crystal & symmetry & method & result \\
\hline
C$_{6}$H$_{4}$N$_{2}$O$_{7}$U & P2$_{1}$2$_{1}$2$_{1}$ & r²SCAN+rVV10 & occupation n_2p per O atom 4.6; oxygen 2p band centre (filled states only, valence band top at zero) -2.76 eV; occupation n_2p per N atom 3.5; nitrogen 2p band centre (filled states only, valence band top at zero) -3.99 eV; occupation n_1s per H atom 0.5; hydrogen 1s band centre (filled states only, valence band top at zero) -5.96 eV \\
La$_{5}$ScZn$_{6}$ & Immm & r²SCAN & occupation n_3d per Zn atom 9.9; occupied Zn 3d band center relative to the Fermi level -7.16 eV \\
CaGe$_{2}$VO$_{7}$ & C2 & r²SCAN+U & occupation n_2p per O atom 5.0; oxygen 2p band centre (filled states only, valence band top at zero) -3.34 eV \\
Cs$_{2}$TeF$_{7}$ & C2/c & r²SCAN & occupation n_2p per F atom 5.6; fluorine 2p band centre (filled states only, valence band top at zero) -4.07 eV \\
Sr3In2Sn & Cmmm & r²SCAN & occupation n_5s per In atom 1.6; occupied In 5s band center relative to the Fermi level -5.20 eV; occupation n_5p per In atom 2.6; occupied In 5p band center relative to the Fermi level -1.33 eV; occupation n_5s per Sn atom 1.7; occupied Sn 5s band center relative to the Fermi level -6.90 eV \\
Pr$_{5}$Ir$_{4}$Sn$_{10}$ & P4/mbm & r²SCAN & occupation n_5p per Sn atom 2.7; occupied Sn 5p band center relative to the Fermi level -2.90 eV \\
HfPd$_{2}$Si$_{2}$ & I4/mmm & r²SCAN & occupation n_5d per Hf atom 3.0; occupied Hf 5d band center relative to the Fermi level -2.70 eV; occupation n_4d per Pd atom 9.3; occupied Pd 4d band center relative to the Fermi level -4.28 eV; occupation n_3p per Si atom 3.0; occupied Si 3p band center relative to the Fermi level -4.42 eV \\
tantalum tetratelluride & P4/ncc & r²SCAN+rVV10 & occupation n_5d per Ta atom 4.1; occupied Ta 5d band center relative to the Fermi level -2.90 eV; occupation n_5s per Te atom 1.9; occupied Te 5s band center relative to the Fermi level -11.64 eV; occupation n_5p per Te atom 4.1; occupied Te 5p band center relative to the Fermi level -3.39 eV \\